First-principles data

Formula, Symmetry, Case, Method, Spin polarization near the Fermi level [%], Maximum local spin moment [μB]
Nb2MoNi, Fm-3m, constrained to the Nb2MoRu lattice, r2SCAN, -11.12, 0.580